Simulation summary

NCl [F-43m]; RPA@r2SCAN (remark: doubtful: it includes the strain energy of another functional's geometry); energy relative to the P-1 phase: 2967 meV/atom
Ag$_5$Al$_4$ [I4/mmm, tetragonal]; SCAN+rVV10 (remark: doubtful: it includes the strain energy of another functional's geometry); energy relative to the P-1 phase: 24.61 meV/atom
CsHg [Pm-3m, cubic]; optB88-vdW (remark: doubtful); energy relative to the P-1 phase: 22.49 meV/atom
F$_4$MnZn [Pnc2, orthorhombic]; SOGGA11 (remark: not the ground state; doubtful: it includes the strain energy of another functional's geometry); energy relative to the P-1 phase: -1.07 meV/atom